Calculated properties

HSE06 ΔSCF on r2SCAN geometries run on low-density amorphous structure of InGaZnO4 at 5.24 grams per cubic centimetre, Ga atom (neighbours O at 1.90, 1.92, 2.04 and 2.05 Å; H at 1.55 Å; nearest metal In at 2.93 Å; 1.55 Å from the defect) at interstitial H (charge -1; as H on metal; nearest metals Ga at 1.5 Å, Zn at 2.7 Å, Ga at 2.8 Å, Ga at 3.0 Å and In at 3.0 Å) (remark: not checked against measurements; a learned potential made the glass; usually not the lowest form at this charge; without the cell's charged background, about 0.2 eV higher per unit of positive charge) finished: core-electron binding energy shift ΔCEBE of Ga 2p from the Ga mean in the defect-free film = 0.07 eV